Computed values

We ran LAK on r2SCAN geometries on an O atom (bonded to 2 Ga and 1 Zn; 3.75 Å from the defect) at interstitial H (charge +1; as a hydroxyl; nearest metals Ga at 2.4 Å, Zn at 2.6 Å, Ga at 2.6 Å, Ga at 3.1 Å and Zn at 3.1 Å) in amorphous form of InGaZnO4 (remark: such values missed their lab check; a learned potential made the glass; the sign means little, as η is near 1) and found that its ¹⁷O NMR quadrupolar coupling parameter C_Q is -3.66 MHz.
We ran RPBE on r2SCAN geometries on Au-for-Ta substitution in amorphous Cu50Ta50 (site average) (remark: the same calculation in r2SCAN missed its lab check; a learned potential made the glass; only 2 sites gave a value; sites were chosen for an easy hop of the host's atom) and found that its E_a(vacancy hop) − E_a(Ta self-hop), from barrier difference minus vacancy binding is -0.02 eV.
We ran rev-vdW-DF2//r2SCAN+rVV10 on the removal of one surface atom as SiCl4(g) on initially clean Si(100)-p(2×2) with buckled dimers after adsorption of 6.8 HCl molecules per nm² (cell area 1.18 nm²) (remark: not checked against measurements; a rebuilt layer, which a real surface needn't reach; an upper bound) and found that its ΔE_removal at the most favorable site found, with any ligands drawn from the surface is 2.78 eV.
We ran rev-vdW-DF2//r2SCAN+rVV10 on the reaction [C5H9O2]* + MoCl5 → Cl* + [C5H9O2]MoCl4 at a full inhibitor layer of pivalic acid (bound by tBuCOOH + OH* → C5H9O2* + H2O; 2.8 per nm²), less one molecule per cell, on amorphous SiO2 with 4.1 OH per nm² (1.45 nm² cell) (remark: not checked against measurements; a higher saddle may lie on the way; an unconfirmed saddle; one patch of a glass that a learned potential made; the slab has a lower form) and found that its apparent barrier (transition state vs. separated reactants) is 1.44 eV and its activation energy from the adsorbed state is 2.31 eV.
When the gas-phase dissociative ionization e⁻ + WO2(OH)(OtBu) → WO2(OtBu)⁺ + OH + 2 e⁻ is calculated with B2GP-PLYP-D3(BJ)//ωB97X-D3(BJ) (remark: not checked against measurements), the minimum energy thermochemically required for the reaction at 0 K is 13.35 eV.
We ran DFT-HSE06 on a missing As atom in cubic GaAs (total spin moment of 0 μB in the +3 charge state and 1 μB in the +2 charge state) (remark: one charge is never the lowest (negative U); other motions may carry the capture; such barriers missed their lab check, and real ones can be far lower) and found that its Marcus-theory energy barrier to electron capture, initial charge +3 is 0.34 eV.
We ran CCSD(T)//PBE0-D3(BJ) on the gas-phase reaction GaMe2(OiPr) + HF → GaMe2F + iPrOH (remark: not checked against measurements) and found that its reaction enthalpy ΔH_r at T = 298 K is -28.6 kJ/mol.
When a free pair of neutral titanium and iodine atoms (energies in the center-of-mass system, collision at zero impact parameter, lowest state found) is calculated with scalar-relativistic PBE0 (remark: not checked against measurements), the closest-approach distance at 1 eV is 1.961 angstrom, the closest-approach distance at 3 eV is 1.874 angstrom, the closest-approach distance at 10 eV is 1.691 angstrom, the closest-approach distance at 30 eV is 1.452 angstrom, the closest-approach distance at 100 eV is 1.146 angstrom and the closest-approach distance at 300 eV is 0.870 angstrom.
We ran PBE0-D3(BJ) on r2SCAN+rVV10 geometries on the reaction Al-N + HBr → Al-Br + H-N of one molecule with one Al-N bond in amorphous AlN network (for a single typical 1.9 Å bond, target Al 4-fold coordinated by N, leaving N 4-fold by Al at 112°, 116° and 121° to the bond) (remark: a learned potential made the glass; the molecule falls apart with no barrier; the attacked bond doesn't fully break) and found that its computed E_g(Γ) of the product cell is 3.66 eV.
When Nb segregant at the N-terminated Mo(110)/TiN(111) coincidence interface (interfacial solute density of one atom per 0.98 nm², 14:13 surface cells in coincidence at 0.8°, TiN side strained by 0.2% and -2.7%) is calculated with DFT-r2SCAN (remark: this method missed its lab check; an idealized interface, with no sites tried inside the TiN; the fracture surfaces are metastable), the Rice-Wang change in cleavage work per impurity atom (negative when embrittling), impurity left on the Mo side of the cleaved interface is 0.48 eV and the Δ(2γ_int), solute on the Mo fracture surface is 0.08 J/m².
When Al1 Cu3 (space group No. 59) (cell chosen so that a < b) is calculated with r2SCAN + spin-orbit coupling (remark: not checked against measurements), the ρ₀λ product along a (constant mean free path approximation) is 6.78 ×10⁻¹⁶ Ω m², the ρ₀λ product along b (constant mean free path approximation) is 8.59 ×10⁻¹⁶ Ω m², the c-axis ρ₀λ figure of merit in the constant-mean-free-path approximation is 7.95 ×10⁻¹⁶ Ω m² and the directionally averaged resistivity–mean free path product, constant-λ approximation is 7.70 ×10⁻¹⁶ Ω m².
When an In atom (in CH4InO; bonded to O and C, and to 2 O of the surface) of the adsorbed product of the step O-InMe2* + H2O → O-InMe(OH)* + CH4 (earlier: InMe3 binds at O-H and loses Me as CH4) on hydroxylated wurtzite ZnO(0001), with 5.6 bridging OH per nm² (coverage 0.92 per nm²) is calculated with HSE06 ΔSCF on r2SCAN+rVV10 geometries (remark: not checked against measurements; the slab has an unscreened polarization field; the product may have lower forms), the indium 3d5/2 core-electron binding energy relative to that of In bonded to 3 C in an isolated In(CH₃)₃ molecule is -2.61 eV.
When Ga2 Zr1 (space group No. 65) (crystal structure from r2SCAN, cell edges a, c, b in order of increasing length) is calculated with DFT-HSE06, the mean Fermi velocity v_F is 7.44 ×10⁵ m/s.
We ran rev-vdW-DF2 on solid Ti(C5H12N3)2(C5H5)Cl (C5H12N3 has SMILES CN(C)C(=[N-])N(C)C) (molecular solid, P21/c, 4 f.u. per primitive cell) (remark: this method missed its lab check on differences between like compounds; this functional's sublimation energies depend on the pseudopotentials) and found that its sublimation energy excluding zero-point and thermal contributions is 168.2 kJ/mol, its subl. enthalpy (298 K, ΔE_static − 2RT approximation) is 163.2 kJ/mol, its energy cost of breaking up the lattice into free molecules without geometry relaxation is 185.1 kJ/mol and its negative of the intramolecular strain energy in the crystal is -16.9 kJ/mol.
We ran optB88-vdW//rev-vdW-DF2 on a layer of H adatoms on the Si-terminated HfSi(210) surface (b < c < a setting) (A = 1.07 nm²) (remark: not checked against measurements) and found that its mean formation energy per adsorbate at 16.8 per nm², against H2(g) is -0.10 eV and its mean formation energy per adsorbate at 20.6 per nm², against H2(g) is -0.04 eV.
We ran DFT-r2SCAN on antipolar orthorhombic (Pbca) Hf0.5Zr0.5O2 with La on 6.25% of the cation sites and compensating vacancies on 1.56% of the O sites (clamped to the polar phase's (001) plane at -3% biaxial strain, in its own lowest orientation, one quasi-random Hf15Zr15La2O63 cell) (remark: not checked against measurements) and found that its computed energy band gap (counting any defect levels) is 4.16 eV.